crystal & space group & case & theory & result \\
\hline
α-aluminum oxide & - & substitutional Mo on the Al site ($\mathrm{Mo_{Al}}$), charge +1, spin 1, about C1 symmetry, nucleus: Al with 6 O at 1.82 to 2.01 Å, 2.87 Å from the atom with the most spin & r2SCAN on HSE06 geometries & quadrupole coupling constant C$_Q$(²⁷Al) -2.57 MHz; spin density integrated over the atom's Voronoi cell 0.003 electrons \\
wurtzite AlN & P63mc & Zr on Al's site, charge 0, spin 1/2, about Cs symmetry, nucleus: Al with 4 N at 1.85 to 1.90 Å, 3.25 Å from the atom with the most spin, mean of 2 alike & HSE06 & quadrupole coupling constant C$_Q$(²⁷Al) 2.42 MHz; electric field gradient asymmetry parameter 0.69; spin density integrated over the atom's Voronoi cell 0.009 electrons; local p-channel spin population (PAW-sphere projection) 0.002 electrons; d-orbital spin population in the atom's PAW sphere 0.001 electrons \\